| crystal | symmetry | theory | result |
|---|---|---|---|
| Ba2NpSe2S2 | I4/mmm | r2SCAN+rVV10 | electron density of states mass 3.4 m_e; effective density of conduction states at 300 K 1.6e+20 per cm³; distance to the next conduction band of its spin 0.06 eV; hole mass 2.7 m_e; hole density of states mass 2.7 m_e; effective density of valence states at 300 K 1.1e+20 per cm³ |
| Na5PS4F2 | Amm2, no. 38 | r2SCAN | electron density of states mass 2.0 m_e; effective density of conduction states at 300 K 7.1e+19 per cm³; distance to the next conduction band 1.14 eV; hole mass 2.0 m_e; hole density of states mass 3.2 m_e; effective density of valence states at 300 K 1.4e+20 per cm³ |
| LiRaYS3 | Cmcm | r2SCAN | electron density of states mass 0.53 m_e; effective density of conduction states at 300 K 9.8e+18 per cm³; distance to the next conduction band 0.65 eV; hole mass 1.1 m_e; hole density of states mass 1.4 m_e; effective density of valence states at 300 K 4.1e+19 per cm³ |
| CsRb2CaF5 | Immm, no. 71 | r2SCAN | electron density of states mass 0.55 m_e; effective density of conduction states at 300 K 1e+19 per cm³; distance to the next conduction band 1.78 eV; hole mass 9.7 m_e; hole density of states mass 15 m_e; effective density of valence states at 300 K 1.4e+21 per cm³ |